Computed values

Calculations on Rh substituting for Si ($\mathrm{Rh_{Si}}$) in orthorhombic nickel monosilicide (NiSi) in Pnma with RPBE on r²SCAN geometries (remark: not checked against measurements; may not be converged with the cell's size) yield a heat of solution of rhodium (references: bulk Rh and bulk Si) of 1.46 eV.
With PBEsol on r²SCAN geometries, we obtain for Re substituting for Al ($\mathrm{Re_{Al}}$) in trigonal intermetallic Ni$_{2}$Al$_{3}$ in P-3m1 (the lowest of the inequivalent sites, rich limits set by the pure elements or spontaneous vacancies, ignoring other compounds) (remark: not checked against measurements) a Re impurity formation energy in the Ni-rich limit, referenced to bulk Re of 1.55 eV and a Re impurity formation energy in the Al-rich limit, referenced to bulk Re of 2.59 eV.
With PBEsol on r²SCAN geometries, we obtain for an added W atom in a-W$_{36}$Si$_{14}$N$_{50}$ (relaxed from the largest voids, mean over sites) (remark: not checked against measurements; a learned potential made the glass; an estimate, as the glass settled further at some sites) a dissolution energy relative to bulk W of 0.34 eV.
Calculations on interstitial Pt in Ta4N3 in I4/mmm (vacancy-ordered rock-salt structure) with optB86b-vdW on r²SCAN geometries (remark: not checked against measurements) yield a dissolution energy of Pt, referenced to bulk Pt of 4.40 eV.
Calculations on one O atom captured by the N monovacancy in trigonal divanadium nitride (V$_{2}$N) in P-31m (the lowest of the inequivalent N sites, O next to 6 V, including the vacancy's formation, O taken from H2O with release of H2, removed N referred to the pure element) with RPBE on rescaled r²SCAN geometries (remark: not checked against measurements) yield a heat of solution without zero-point correction of 1.65 eV and a solution energy including r2SCAN zero-point energy of 1.45 eV.
With DFT-r2SCAN, we obtain for interstitial F in Ti2AlC in P63/mmc (most stable site, F next to 3 Al and 2 Ti, F taken from HF with release of H2) (remark: not checked against measurements) a heat of solution without zero-point correction of -0.39 eV and a ZPE-corrected solution energy of -0.47 eV.
With PBEsol on r²SCAN geometries, we obtain for Zr substituting for Si ($\mathrm{Zr_{Si}}$) in orthorhombic titanium disilicide (TiSi$_{2}$) in Cmcm (the lowest of the inequivalent sites) (remark: not checked against measurements) a heat of solution of zirconium (references: bulk Zr and bulk Si) of 1.16 eV.
With PBEsol on r²SCAN geometries, we obtain for an extra cobalt atom in a bond-switched, ordinary-density glassy SiO$_{2}$ model (charge +1, Fermi level at mid-gap, mean over cells' lowest sites) (remark: not checked against measurements; the glass is a bond-switching model) a dissolution energy relative to bulk Co of 3.46 eV and an E$_{sol}$ (ref. free Co atom) of -2.36 eV.
Calculations on Ca substituting for Si ($\mathrm{Ca_{Si}}$) in cubic cobalt disilicide (CoSi$_{2}$) in Fm-3m (rich limits set by the pure elements or spontaneous vacancies, ignoring other compounds) with DFT-r2SCAN (remark: not checked against measurements) yield a Ca impurity formation energy in the Co-rich limit, referenced to bulk Ca of 2.53 eV and a Ca impurity formation energy in the Si-rich limit, referenced to bulk Ca of 3.15 eV.
With RPBE on r²SCAN geometries, we obtain for Si substituting for C ($\mathrm{Si_{C}}$) in hexagonal Ta$_{2}$AlC (tantalum aluminum carbide) in P6$_{3}$/mmc (remark: not checked against measurements) a dissolution energy of Si with bulk Si and diamond as reference states of 3.88 eV.
With DFT-r2SCAN, we obtain for an added Co atom in a-Hf$_{2}$Si$_{2}$O$_{5}$N$_{2}$ (charge +3, Fermi level at mid-gap, mean over cells' lowest sites) (remark: not checked against measurements; a learned potential made the glass; charge or spin leaves the guest in some cells) a dissolution energy relative to bulk Co of 2.99 eV and an E$_{sol}$ (ref. free Co atom) of -1.64 eV.
Calculations on a C interstitial ($\mathrm{C_{i}}$) in hexagonal zirconium diboride (ZrB$_{2}$) in P6/mmm (most stable site, C next to 2 B, C taken from diamond) with PBEsol on rescaled r²SCAN geometries (remark: not checked against measurements) yield a heat of solution without zero-point correction of 4.57 eV.